Computed values

[HSE06 hybrid DFT] α-GaN, palladium-for-gallium substitution, charge -1, spin 1, about Cs symmetry, nucleus: Ga with 4 N at 1.95 to 1.96 Å, 5.13 Å from the atom with the most spin: ⁶⁹Ga quadrupole coupling constant = 0.48 MHz, integrated spin magnetization in the atom's Voronoi volume = 0.003 electrons, atomic s spin population ρs (PAW sphere) = 0.001 electrons, p-orbital spin population in the atom's PAW sphere = 0.002 electrons